Calculated properties

Calculations on a substrate-free Hf₀.₅Zr₀.₅O₂ film with a thickness of 5 cation layers, cut parallel to the (111) plane of the polar Pca21 crystal (polar axis c, Hf and Zr in alternate planes, with 1 × (O²⁻ added on the positive face and O²⁻ taken off on the negative face) per 45 Å² cell) with one-shot HSE06 on r²SCAN+rVV10 orbitals and geometries (remark: not checked against measurements; it may have no barrier to the lower form; only metastable) yield an ionization potential change ΔI compared with the bare slab (bulk valence band top to vacuum level, both faces averaged) of -0.20 eV. Calculations on XeF₂ adsorbed on a β-Si₃N₄(0001) surface terminated with 6.0 OH nm⁻² and 6.0 NH nm⁻² (coverage 0.67 per nm², reacted: split into Xe (unbound), F (on Si) and F (unbound), 2 Xe-F bonds opened) with rev-vdW-DF2//r²SCAN+rVV10 (remark: not checked against measurements; the surface is metastable, as it has a lower form; other products may be lower) yield an energy of reactive adsorption from the gas phase, negative for exothermic adsorption of -1.53 eV. With optB88-vdW//r²SCAN+rVV10, we obtain for Mo(CO)6 adsorbed on a full inhibitor layer of trimethoxy(phenyl)silane (bound by SiPh(OMe)3 → SiC9H13O3* + ½ H2; 1.3 per nm²), less one molecule per cell, on bare Mo(110) (1.54 nm² cell) (remark: not checked against measurements; the adsorbed molecule has taken so much charge that it has all but reacted) a molecular adsorption energy, E(surface + molecule) − E(surface) − E(molecule) of -4.60 eV. With r²SCAN+rVV10, we obtain for WCl₅ adsorbed on the bare (110) facet of W (intact molecule, surface coverage 0.88 nm^-2) (remark: at best metastable, as a reacted form is lower in r2SCAN+rVV10) a net Bader charge of the adsorbate of -1.67 e, a work function change upon adsorption of 0.52 eV and an adsorbate magnetic moment, Hirshfeld spin analysis, magnitude of 0.75 μ_B. Calculations on the Mg–N complex (Mg_Si–N_O) in α-quartz silica (charge -1, C1 symmetry, atom: the defect's N, with 1 Si and 1 Mg as neighbours) with RPBE at r²SCAN's lattice yield an Einstein frequency along the stiffest axis (all other atoms fixed) of 727 cm⁻¹. Calculations on the dissociation step *CH₃CC → *CH₃C + *C on the Si-terminated (110) facet of Mo₃Si with r²SCAN+rVV10//rev-vdW-DF2 (remark: the same calculation in rev-vdW-DF2 missed its lab check) yield an activation energy from the adsorbed reactant of 1.68 eV. Calculations on an F atom (bonded to W; one of 2 alike) of intact adsorbed WF6 on bare MgO(100) (coverage 0.71 per nm²) with r²SCAN on r²SCAN+rVV10 geometries (remark: a bond of the surface opens) yield a net Bader charge of the fluorine atom in the ground state of -0.56 e. With HSE06 hybrid DFT, we obtain for V_O–S complex near the a-HfO₂/a-In₃GaZn₂O₈ interface (0.1 Å into the a-HfO₂ from interface 1) (remark: one site in one model; a metastable level; the glass itself may hold the carrier; this method missed its lab check) a thermodynamic transition level ε(+1/0) relative to the valence band maximum of amorphous In₃GaZn₂O₈ of 0.92 eV. With r²SCAN with semicore states, we obtain for a Ga atom (bonded to 4 O at 1.83 to 1.86 Å) in amorphous InGaZnO_x (In/Ga/Zn molar ratio 1/3/2) (sample 5, generated by quenching, no defect introduced) (remark: such values missed their lab check; a learned potential made the glass) a C_Q (e²qQ/h) of ⁷¹Ga of -11.8 MHz. With rev-vdW-DF2, we obtain for the reaction Al(CH3CH(CH2)CH3)3I* → Al(CH3CH(CH2)CH3)3* + I* on Al-terminated θ-CuAl2(001) an Al-I bond length in the transition state (breaking bond) of 3.56 angstrom, a ν_imag of the transition state (magnitude, slab frozen) of 27 cm⁻¹, a net Bader charge of the adsorbate at the transition state of -0.83 e and a zero-point energy contribution to the forward activation barrier of 0.01 eV. Calculations on Cl atom loss from gaseous SiHClBrI to form SiHBrI with PBE0-D3(BJ)//ωB97X-D3(BJ) (remark: not checked against measurements) yield a bond dissociation energy at 0 K of 4.43 eV. Calculations on the gas-phase dissociative ionization e⁻ + Hf(NH2)2(NMe2)2 → Hf(NH2)(NMe2)2 + NH2⁺ + 2 e⁻ with B2GP-PLYP-D3(BJ)//ωB97X-D3(BJ) (remark: not checked against measurements) yield a thermochemical onset at 0 K of 15.68 eV. Calculations on the sulfur–rubidium neutral-atom pair in isolation (energetically most favorable electronic state identified) with scalar-relativistic r²SCAN yield a highest occupied molecular orbital energy at a separation of 0.2 Å of -4.88 eV, a highest occupied molecular orbital energy at a separation of 0.25 Å of -5.76 eV, a highest occupied molecular orbital energy at a separation of 0.3 Å of -6.27 eV, a highest occupied molecular orbital energy at a separation of 0.35 Å of -5.09 eV, a highest occupied molecular orbital energy at a separation of 0.4 Å of -4.11 eV and a highest occupied molecular orbital energy at a separation of 0.45 Å of -3.34 eV. With RPBE on rescaled PBEsol geometries, we obtain for a freestanding 1.21 nm (100) film of Co (cobalt) [Fm-3m] (number of atomic layers N = 7) a Fermi-level DOS per atom of 1.09 states/(eV atom). Calculations on a parallel MoSe₂ bilayer whose stacking order changes from AbA BcB to AbA CaC as one layer slides over the other (εxx = εyy = +1%, atomic planes listed from the bottom, A/B/C for anions and a/b/c for cations) with rev-vdW-DF2 (remark: not checked against measurements) yield a fixed lattice constant (a = (1 + ε)a_monolayer at the applied strain ε) of 3.327 angstrom, a shift in the vacuum electrostatic potential step, Δ(V_above − V_below) of 117.2 mV, a switchable P_2D (half the absolute change in vertical dipole per area) of 0.519 pC/m, a 2D elastic stiffness constant C11 of the monolayer of 107.1 N/m and a 2D elastic stiffness constant C12 of the monolayer of 23.6 N/m. With HSE06 + a hydrogenic model with r²SCAN's band mass, we obtain for Sn replacing In (Sn_In) in InN (indium nitride) (remark: an unsure finite-size correction; this method missed its lab check) a transition level ε(+/0) measured from the VBM of 0.68 eV and a transition level ε(+/0) measured down from the CBM of 0.00 eV.